compound	functional	remark	result
H-adatom-decorated Co_W in isolated 1L 2H-WS2	rev-vdW-DF2	not checked against measurements	formation energy when neutral (from hcp Co, H2 gas and bcc W) 3.48 eV
P_S + V_S (same atomic plane) in a free-standing 2H-MoS2 ML	rev-vdW-DF2	not checked against measurements	formation energy when neutral (from black P and α-S) 4.71 eV
C_Se + V_Se pair on opposite faces of a free-standing 2H-WSe2 monolayer	HSE06	not checked against measurements	formation energy when neutral (from graphite and solid Se) 4.91 eV